Computed values

formula, space group, system, theory, remark, result
a-In–Ga–Zn–O with cation ratio In:Ga:Zn = 1:2:1, -, "O atom (of a hydroxyl; neighbours Ga at 1.87 Å (which has 4 O), Zn at 1.98 Å (4 O); H at 0.987 Å; 0.99 Å from the defect) at interstitial H (charge +1; as a hydroxyl; nearest metals Zn at 2.4 Å, Ga at 2.4 Å, In at 2.4 Å, Ga at 2.8 Å and In at 2.8 Å), 1 eV broadening, energy scale calibrated to ZnO's measured peak", LAK with a full core hole on r2SCAN geometries, such values missed their lab check; a learned potential made the glass, O K-edge onset energy (σ = 0.25 Mb) 533.87 eV; intensity-weighted mean energy of the O K-edge absorption (528–548 eV) 539.59 eV; location of the 1st of 2 maxima in the O K-edge absorption cross-section 537.6 eV; O K-edge XAS peak position (peak 2 of 2) 541.8 eV
uncovered Nb(110) surface, -, "etch step XeF2(g) → F (on 3 Nb) + XeF (on 3 Nb) (XeF2 breaking its Xe-F bond), 1.23 nm² cell", rev-vdW-DF2//r2SCAN+rVV10, not checked against measurements, reaction energy with the separated reactants as the zero of energy -4.28 eV
β-Si3N4, P63/m, "Os on Si's site, net spin 1 μB at charge +1 and 0 μB at charge 0", HISS, such values missed their lab check, "Eem for electron capture at q = +1 (vertical, if radiative) 4.04 eV; vertical photoionization energy for electron emission from charge state 0 5.50 eV; classical (Franck-Condon) emission energy for radiative hole capture at charge 0 1.13 eV; vertical photoionisation energy for hole release from charge state +1 2.59 eV"
"Mo (110), bare", -, "reaction Mo(PhEt)2 → Mo(PhEt)* + PhEt* (Mo(PhEt)2 = bis(ethylbenzene)molybdenum) at a full inhibitor layer of butylphosphonic acid (bound by BuPO3H2 → PC4H10O3* + ½ H2; 5.9 per nm²), 1.54 nm² cell", r2SCAN+rVV10, "not checked against measurements; a structure isn't fully relaxed; a surface atom is drawn up, over an unknown barrier; from a constrained structure, not a true saddle; its electronic state is in doubt", "TS energy relative to separated reactants 8.50 eV; Ea from the adsorbed state 9.02 eV; ΔETS, inhibited minus uninhibited surface, each at its best site 11.76 eV"
amorphous InGaZnO4 (cooled at 270 K/ps), -, "O atom (bonded to 1 In and 2 Ga; 3.18 Å from the defect) at an O vacancy (charge +2; the missing O was bonded to 1 In, 1 Ga and 2 Zn; nearest metals Ga at 2.2 Å, In at 2.4 Å, Zn at 2.7 Å, Zn at 2.9 Å and Ga at 3.3 Å)", LAK on r2SCAN geometries, such values missed their lab check; a learned potential made the glass, electric quadrupole coupling constant C_Q of the O-17 nucleus 4.94 MHz
glassy Si2N2O, -, "reaction Si-O + HCl → Si-Cl + H-O of one molecule with one Si-O bond, at one 1.63 Å bond picked for a low transition state and for a low product, with the attacked Si bonded to 3 O and 1 N, and the leaving O to 2 Si at an angle of 120° to the bond", r2SCAN on r2SCAN+rVV10 geometries, the same calculation in r2SCAN+rVV10 missed its lab check on reaction energies; a learned potential made the glass; the attacked bond doesn't fully break, "energy change on reaction, starting from the free gas and the gas-free glass (negative when favoured) 0.04 eV"
gaseous SnMe(NH2)2, -, name: diamido(methyl)tin, ωB97M-V//ωB97X-D3(BJ), -, Sn 5p weight in the hole orbital created by vertical ionization 35 %; N 2p weight in the hole orbital created by vertical ionization 28 %; Sn 5s weight in the hole orbital created by vertical ionization 20 %; C 2p weight in the hole orbital created by vertical ionization 9 %; vacated-MO fraction outside the free atoms' occupied AO shells (vertical ionization) 4 %; root-mean-square (RMS) radius of the orbital from which the electron is removed in vertical ionization 2.0 angstrom
alpha-Al2O3, R-3c, "C on Al's site next to N on O's site, charge -1, spin 1/2, about C1 symmetry, nucleus: O with 1 C at 1.44 Å and 3 Al at 1.94 to 2.13 Å, 1.44 Å from the atom with the most spin", HSE06, this charge is never the stable one, ¹⁷O principal hyperfine coupling constant (smallest in magnitude) -5.91 MHz; ¹⁷O A-tensor eigenvalue of intermediate magnitude -8.84 MHz; largest-magnitude principal value of the ¹⁷O hyperfine tensor -39.7 MHz; core-polarization contribution to the ¹⁷O isotropic hyperfine coupling constant 5.91 MHz
additional H atom in a-Ta2N, -, "mean over cells, without zero-point energy", r2SCAN, not checked against measurements; for H in metallic glasses such barriers are mostly above the measured ones; a learned potential made the glass, activation energy for permeation per atom relative to H2 gas 0.26 eV; activation energy for diffusion 0.88 eV
gaseous MgMe(NH2), -, name: amido(methyl)magnesium, binary-encounter-Bethe (BEB) theory on Hartree-Fock orbitals with an ωB97M-V threshold, not checked against measurements, peak electron-impact TICS 8.94 Å²; electron impact energy at maximum σ_ion 66 eV
Mg4Ir7As6, "Im-3m, cubic", r2SCAN structure, r2SCAN+SOC, -, "resistivity–mean free path product, constant-λ approximation 32.8 ×10⁻¹⁶ Ω m²"
hydroxylated (0001) surface of hexagonal La2O3 with 10.0 OH groups per nm², -, "surface O atom (bonded to 2 La, and to Hf of the adsorbate; 0.2 Å below the adsorbate-free surface's top heavy atom; one of 2 alike) beside the adsorbed product of the step O-H* + O-Hf(NMe2)3* → (O)2Hf(NMe2)2* + HNMe2 (earlier: Hf(NMe2)4 binds at O-H and loses NMe2 as HNMe2), coverage 0.83 per nm²", r2SCAN on r2SCAN+rVV10 geometries, "one of several forms of this termination; the surface is metastable, as it has a lower form; the product may have lower forms; a little less sure, as it converged slowly", "Bader charge on core-ionised O, counting the hole's positive charge -0.80 e"
a-In–Ga–Zn–O with cation ratio In:Ga:Zn = 5:1:3, -, "O atom (bonded to 3 In and 1 Zn; 2.67 Å from the defect) at an O vacancy holding one H (charge -1; as H on metal; the missing O was bonded to 2 In, 1 Ga and 1 Zn; nearest metals Ga at 2.0 Å, In at 2.2 Å, In at 2.2 Å, Zn at 2.3 Å and In at 3.4 Å)", HSE06 on r2SCAN geometries, "such values missed their lab check; a learned potential made the glass; it may ionize in a larger cell; metals trap two of the electrons, and in HSE06 such forms are almost never as stable as charge +1", electric quadrupole coupling constant C_Q of the O-17 nucleus -3.59 MHz
"monoclinic HfO2(010) slab contacted on both sides by TiN(001), with a surplus of 7.5 O atoms nm⁻²", -, Hf atom (bonded to 7 O at 2.04 to 2.38 Å; 2.1 Å from the defect's centre; 3.2 Å into the monoclinic HfO2(010) from the electrode's outer plane) at an O vacancy (2.1 Å into the monoclinic HfO2(010) from the electrode's outer plane) in a stack, r2SCAN ΔSCF, atoms' shifts narrowly missed their lab check; one small model of the interface; includes a wider rearrangement of the stack; the frozen core made Hf's shifts 21% too large in test molecules, Hf 4f core-level shift relative to the same atom in the defect-free structure 0.13 eV
the gas-phase dissociative ionization e⁻ + SiCl3(NiPr2) → SiCl3 + NiPr2⁺ (rearranged) + 2 e⁻, -, -, ωB97M-V//ωB97X-D3(BJ), not checked against measurements, thermochemical reaction threshold ΔE(0 K) 9.28 eV
amorphous SiO2 with 4.1 OH/nm², -, "bis(acetylacetonato)dicarbonylruthenium adsorbed on a full inhibitor layer of bis(dimethylamino)dimethylsilane (bound by SiMe2(NMe2)2 + H* → SiC4H12N* + C2H7N; 2.1 per nm²), less one molecule per cell,, 1.45 nm² cell, gas at 10 Pa", transition-state theory on HSE06-D3(BJ)//r2SCAN+rVV10, not checked against measurements; one patch of a glass that a learned potential made; the reference layer relaxed to a lower form; the slab has a lower form; with estimated vibrations, "log10 of the fractional coverage of physisorbed or chemisorbed intact molecules in equilibrium with the gas at 250 °C, not counting reactions -4.3"